DFT results

r2SCAN+rVV10 gives Rb6O2Se (P31m) a formation energy of -1.1 eV per atom. As measured, YC2 (I4/mmm) has a formation enthalpy of -26 kcal/mol, or -0.376 eV/atom (298.15 K). DFT (r2SCAN) predicts that yttrium dicarbide (C2/m) has a formation energy of -0.4 eV per atom. r2SCAN+rVV10 predicts that Ag3SbBr2Cl6 (C2/m) has a formation energy of -0.7 eV per atom. r2SCAN+rVV10 predicts that BaMo6Te6 (barium molybdenum telluride) (P-6) has a formation energy of -0.6 eV per atom. DFT (r2SCAN) predicts that intermetallic HfMoAl (Imma) has a formation energy of -0.3 eV per atom. DFT (r2SCAN) predicts that LiNa4IO6 (C2/m) has a formation energy of -1.5 eV per atom. DFT (r2SCAN) gives La2CuAu3Sn4 (P-4m2) a formation energy of -0.6 eV per atom. r2SCAN+rVV10 predicts that Fr5Pt3N3 (francium platinum nitride) (P-62m) has a formation energy of -0.2 eV per atom. DFT (r2SCAN) gives Cs2PbF8 (cesium lead fluoride) (C2/m) a formation energy of -2.1 eV per atom. r2SCAN+rVV10 gives CsPb2HgBr8 (cesium lead mercury bromide) (P-1) a formation energy of -1.0 eV per atom. DFT (r2SCAN) gives CaPt2Si2 (P4/nmm) a formation energy of -1.0 eV per atom. DFT (r2SCAN) gives Li3UV2S6 (lithium uranium vanadium sulfide) (C2/m) a formation energy of -1.6 eV per atom. DFT (r2SCAN) gives CrMn6P4 (chromium manganese phosphide) (P-6m2) a formation energy of -0.5 eV per atom. DFT (r2SCAN) predicts that intermetallic SrPd4Zn6 (P-6m2) has a formation energy of -0.4 eV per atom. r2SCAN+rVV10 predicts that CrNbS5 (chromium niobium sulfide) (P21/m) has a formation energy of -0.9 eV per atom. DFT (r2SCAN) predicts that Y3IrAl3Ge2 (yttrium iridium aluminum germanide) (P-62m) has a formation energy of -1.0 eV per atom.